Mo(110) (clean), band of the umbrella of CH3 bonded to Mo and Si (mixed with the antisymmetric deformation of CH3 bonded to Mo and Si; 3 modes per cell) at the reacting site after the step SiHMe3 → SiMe3* + H*, cell area 1.1 nm² by PBEsol (remark: such values missed their lab check in r2SCAN+rVV10; the product may have lower forms) => harmonic wavenumber (intensity-weighted mean) 1269 cm-1
rutile TiO2 (P42/mnm), W on Ti's site, net spin 1 μB at charge +1 and 2 μB at charge 0 by HISS (remark: depends on the cell's size; the host also self-traps holes; such values missed their lab check) => vertical emission energy if radiative (hole capture at charge 0) 2.26 eV
4H-SiC (P63mc), C on Si's site next to Mg on Si's site, on the quasi-cubic site of Si and the quasi-cubic site of Si, net spin 1 μB at charge -1 and 0 μB at charge -2 by DD-r²SCAN (remark: such values missed their lab check) => emission width at 0 K (electron capture at charge -1) 0.46 eV, emission width at 0 K (hole capture at charge -2) 0.41 eV
free-standing GaSe monolayer with an Pt adatom by HSE06 (remark: such sites, shapes and spins missed their lab check) => height of the Pt atom above the sheet's outer atomic plane (charge -2) 0.08 Å, Bader charge of the Pt atom (charge -2) -0.46 e
amorphous Ga-Zn oxide (Ga:Zn = 5:1), Ga atom (bonded to 4 O at 1.83 to 1.87 Å), defect-free, quenched sample 6 by r2SCAN (remark: such values missed their lab check; a learned potential made the glass) => quadrupole coupling C_Q of ⁷¹Ga -11.8 MHz, field-gradient asymmetry η 0.47
partially F-terminated AlN(0001) (three F to every four top Al atoms), surface Al atom (bonded to 3 N; 2.0 Å below the adsorbate-free surface's top heavy atom) beside intact adsorbed SiH2Cl2, at a coverage of 1.00/nm² by PBEsol ΔSCF on r²SCAN+rVV10 geometries (remark: its lab check passed, but had no case like this; the slab has an unscreened polarization field; the slab's own field lowers the top's lines by roughly 0.55 eV against the substrate's; its calibration, in a metal, may not carry over; at best metastable, as a reacted form is lower; a bond of the surface opens) => core-level Al 2p3/2 binding energy (from the vacuum level of the adsorbate-free surface, calibrated to one measured line) 80.56 eV
reaction Rh(CH2CHCHCH2)(Cp)* + O* → Rh(CH2CHCHCH2)* + cyclo[CH(O)CHCHCHCH]* on Rh(111) precovered with 10.2 O per nm², surface cell area 1.57 nm² by harmonic transition-state theory on rev-vdW-DF2 (remark: this method missed its lab check on clean surfaces' barriers; an adsorbate's ring lies on the surface, and has nearly left its metal; the barrier may be too high, as the path starts above the reactants' lowest state; the barrier may be too low, as DFT didn't follow the whole path; DFT didn't follow the whole path; may be too fast, as any rise to the separated fragments isn't counted) => log10 of the forward rate constant in s⁻¹ (200 °C, per site at unit coverages) -5.6, log10 of the forward rate constant in s⁻¹ (300 °C, per site at unit coverages) -2.3, log10 of the forward rate constant in s⁻¹ (400 °C, per site at unit coverages) 0.1
the reaction Al(C2H5)(dmap)* → Al(dmap)* + C2H5* on Al/Cu-terminated η2-CuAl(001) (axes b < c < a), dmap: 1-dimethylamino-2-propoxide by rev-vdW-DF2 => Al-C distance in the transition state (breaking bond) 3.92 Å, magnitude of the transition state's imaginary frequency (rigid slab) 46 cm-1, net Bader charge on the adsorbate in the transition state -0.79 e, zero-point correction to the forward barrier -0.02 eV
monoclinic As2Se3, chromium-on-arsenic substitution, 4e position, CN = 3 (Se), average neighbour distance 2.42 Å by r²SCAN+rVV10 with HSE06 band edges (remark: such peaks were too low in GaN; this method missed its lab check on levels) => emission peak if radiative (hole capture at charge -1) 1.13 eV
polar orthorhombic (Pca21) ZrO2 with Y on 12.5% of the cation sites and compensating vacancies on 3.12% of the O sites, (001) film at -2% biaxial strain, one quasi-random Zr28Y4O62 cell, single domain, axis 1 the long one and 3 along the polarization as counted from fluorite by r²SCAN+rVV10 (remark: not checked against measurements; a more distorted form of the stress-free polar phase is lower; linear only in small strains; functionals disagree widely) => piezoelectric constant d33,f of a clamped film (along its normal) 1.75 pm/V
AlH(CH3)2(ads) → Al(CH3)2(ads) + H(ads) over Cp-precovered (3.0 per nm²) Al/Sc-terminated Al3Sc(111), surface cell area 2.03 nm² by harmonic transition-state theory on optB88-vdW//rev-vdW-DF2 (remark: the same calculation in rev-vdW-DF2 missed its lab check on clean surfaces' barriers; the surface itself rearranges; may include a further rebuilding of the surface) => log10 of the forward rate constant in s⁻¹ (200 °C) 11.3, log10 of the forward rate constant in s⁻¹ (300 °C) 11.5, log10 of the forward rate constant in s⁻¹ (400 °C) 11.7, log10 of the backward rate constant in s⁻¹ (300 °C, per site at unit coverages) 10.4, log10 of the reaction probability per collision from the gas (300 °C, if the layer doesn't block it) 0.0
alpha-quartz SiO2 (P3221), Mg on Si's site next to P on Si's site, net spin 1 μB at charge +2 and 0 μB at charge +1 by HISS + one-dimensional multiphonon theory with HSE06 coupling (remark: it has rearranged away from the named sites; the repulsion is overstated; such values missed their lab check badly, and real capture can be far faster) => direct multiphonon capture cross-section at 300 K (hole capture at charge +1) 1.4e-24 cm²
gaseous InCl(OiPr), name: chloro(isopropoxo)indium by binary-encounter-Bethe (BEB) theory on G0W0 levels//ωB97X-D3(BJ) (remark: this method missed its lab check) => peak total electron-impact ionization cross section 18.3 Å²
wurtzite CdSe, bismuth-on-selenium substitution, chemical potentials referenced to the elemental phases by r²SCAN+rVV10 with HSE06 band edges (remark: not checked against measurements) => formation energy with Fermi level in mid gap 2.91 eV, most stable charge with Fermi level in mid gap 0.00 e
GaP, defect pair of a cadmium-on-gallium substitution and a cadmium-on-gallium substitution, charge -1, spin 1/2, about C2v symmetry, nucleus: P with 3 Ga at 2.33 to 2.35 Å and 1 Cd at 2.53 Å, 3.92 Å from the atom with the most spin, mean of 2 alike by DD-PBE0 on HSE06 geometries (remark: the isotropic part lacks core polarization) => isotropic ³¹P hyperfine coupling a 61.5 MHz, axial ³¹P hyperfine coupling b (A∥ = a + 2b) 45.6 MHz
RuH/RuAl(110) with mixed Al/Ru termination by rev-vdW-DF2 => shortest bond from adsorbate Ru to surface Ru 2.34 Å, shortest bond from adsorbate Ru to surface Al 2.50 Å, Ru-H bond length within the adsorbate 1.64 Å
CdS (#216), under uniaxial tension along [111], all other stress components relaxed by r2SCAN => Young's modulus (at small strain) 68 GPa
isolated Ti adatom on the bare GaAs(110) surface by rev-vdW-DF2 (remark: the same calculation in r2SCAN+rVV10 missed its lab check on metal adatoms; the adatom is metastable, as it's lower once it enters or rearranges the surface; it lies within the top layers, so is no ordinary adatom; functionals disagree on its spin) => adsorption energy from the free atom (negative if bound) -4.335 eV
amorphous mixed oxide of indium, gallium and zinc in the atomic proportions 1:1:4, O atom (bonded to 4 Zn; 3.55 Å from the defect) at an O vacancy (charge +2; the missing O was bonded to 1 Ga and 2 Zn; nearest metals Zn at 2.1 Å, Zn at 2.3 Å, Ga at 2.9 Å, Zn at 3.1 Å and Zn at 3.2 Å) by r2SCAN (remark: not checked against measurements; a learned potential made the glass; without the cell's charged background, about 0.2 eV higher per unit of positive charge; with the core hole its sign may differ) => initial-state O 1s binding-energy shift (relative to its element's mean in the defect-free film) 0.06 eV, initial-state O 1s binding-energy shift (relative to the same atom without the defect) -0.03 eV
GaSb, gallium–antimony divacancy, charge 0, atom: Sb with 3 Ga at 2.63 to 2.65 Å, 2.3 Å from the defect by PBEsol ΔSCF on r²SCAN geometries (remark: such values missed their lab check, which had only other elements; one k-point can split like atoms by about 0.3 eV) => core-level Sb 3d binding-energy shift (relative to the perfect crystal) -0.53 eV
NbP (#109), unsupported 0.67-nm-thick nanosheet with (100) faces, made, 4-atomic-layer slab, ordered H adsorption on the top side at a coverage of 2.6 × 10¹⁴ atoms/cm², conduction along [010] at 300 K by PBEsol on rescaled r²SCAN geometries (remark: not checked against measurements) => ballistic conductance per width 3.78 G₀/nm, ballistic conductance per cross-sectional area 0.440 ×10¹⁵ S/m², ratio to the bulk's ballistic conductance per area 6.83, ratio to the bulk's conductivity (at the same constant relaxation time) 3.20, ratio to the clean film's ballistic conductance (along the same crystal direction) 0.907
gas-phase proton-transfer reaction CrO2Cl2 + N2H4 → CrO2(NH2NH)Cl + HCl by transition-state theory with Eckart tunneling on PW6B95-D3(BJ)//ωB97X-D3(BJ) (remark: the same calculation in ωB97M-V missed its lab check on rates) => log10 of the rate constant in cm³ molecule⁻¹ s⁻¹ (100 °C, high-pressure limit) -18.0, log10 of the rate constant in cm³ molecule⁻¹ s⁻¹ (200 °C, high-pressure limit) -17.4, log10 of the rate constant in cm³ molecule⁻¹ s⁻¹ (300 °C, high-pressure limit) -17.0, log10 of the rate constant in cm³ molecule⁻¹ s⁻¹ (400 °C, high-pressure limit) -16.6
Ga2O3 in the amorphous phase, O atom (bonded to 3 Ga; 2.99 Å from the defect) at an O vacancy (charge 0; the missing O was bonded to 3 Ga; nearest metals Ga at 1.4 Å, Ga at 1.8 Å, Ga at 2.2 Å, Ga at 2.8 Å and Ga at 3.0 Å) by r2SCAN (remark: not checked against measurements; a learned potential made the glass; with the core hole its sign may differ) => initial-state O 1s binding-energy shift (relative to its element's mean in the defect-free film) 0.53 eV, initial-state O 1s binding-energy shift (relative to the same atom without the defect) 0.06 eV
ScAl (#221), bismuth diffusion via vacancies, begun from Bi on an Sc site and an Sc vacancy, lowest pair configuration with Bi relocated to an Al site by optB86b-vdW on r²SCAN geometries (remark: not checked against measurements; the whole cell distorts, so it may depend on the cell's size; an upper bound; activation energies built on it missed their lab check) => migration barrier (in all three dimensions) 1.50 eV, top of the highest hop in which the guest moves (above the lowest guest-vacancy pair) 1.39 eV